Calculated properties

According to r2SCAN, FeCoSi2(100) surface in P2_1 (remark: on (100), O next to Co and Si, H to Fe) has an EFS(H2O dissociation, adjacent fragments, r²SCAN) of -1.17 eV. According to r2SCAN, CsBaFe4As4(010) surface in Cmmm (remark: on (010), O next to Ba and Cs, H to As and Ba) has an EFS(H2O dissociation, adjacent fragments, r²SCAN) of -0.72 eV. At the r2SCAN level, Ti2TaMo2(001) surface in I4/mmm (remark: on (001), O next to Ti, H to Mo and Ti) shows an EFS(H2O dissociation, adjacent fragments, r²SCAN) of -2.69 eV. At the r2SCAN level, Ti3GeC2(10-10) surface in P6_3/mmc (remark: on (10−10), O next to Ti, H to C) shows an EFS(H2O dissociation, adjacent fragments, r²SCAN) of -1.28 eV. At the r2SCAN level, Ba2In7Ge(112) surface in P-4m2 (remark: on (112), O next to Ba and In, H to Ge) shows an EFS(H2O dissociation, adjacent fragments, r²SCAN) of -0.36 eV. According to r2SCAN, spinel manganese thiochromite(111) surface (remark: on (111), O next to Cr, H to S) has an EFS(H2O dissociation, adjacent fragments, r²SCAN) of -0.97 eV. According to r2SCAN, Zr4AlN2(0001) surface in P6_3/mmc (remark: on (0001), next to Zr) has an EFS(H2O dissociation, adjacent fragments, r²SCAN) of -3.57 eV. According to r2SCAN, Fe4Ni3(221) surface in P-1 (remark: on (221), next to Fe and Ni) has an EFS(H2O dissociation, adjacent fragments, r²SCAN) of -1.70 eV. At the r2SCAN level, HfZr4N4(001) surface in I4/m (remark: on (001), O next to Zr, H to Hf and Zr) shows an EFS(H2O dissociation, adjacent fragments, r²SCAN) of -2.45 eV. At the r2SCAN level, B2 FeCo(110) surface (remark: on (110), next to Co and Fe) shows an EFS(H2O dissociation, adjacent fragments, r²SCAN) of -1.03 eV. According to r2SCAN, Ni3Pd4(112) surface in C2/m (remark: on (112), next to Ni and Pd) has an EFS(H2O dissociation, adjacent fragments, r²SCAN) of -0.77 eV. According to r2SCAN, alpha-NbPt3(010) surface (remark: on (010), O next to Nb, H to Pt) has an EFS(H2O dissociation, adjacent fragments, r²SCAN) of -1.51 eV. According to r2SCAN, ZrNi4Pd(111) surface in F-43m (remark: on the Pd side of (111), O next to Ni and Zr, H to Ni, Pd and Zr) has an EFS(H2O dissociation, adjacent fragments, r²SCAN) of -2.06 eV. At the r2SCAN level, L21 Ru2TiSi(110) surface (remark: on (110), next to Ru and Ti) shows an EFS(H2O dissociation, adjacent fragments, r²SCAN) of -1.63 eV. According to r2SCAN, the (110) surface of Li15Sn4 in I-43d (remark: on the second side of (110), O next to Li, H to Li and Sn) has an EFS(H2O dissociation, adjacent fragments, r²SCAN) of -2.10 eV. At the r2SCAN level, YCoSn(101) surface in Pnma (remark: on (101), O next to Y, H to Co and Y) shows an EFS(H2O dissociation, adjacent fragments, r²SCAN) of -2.40 eV.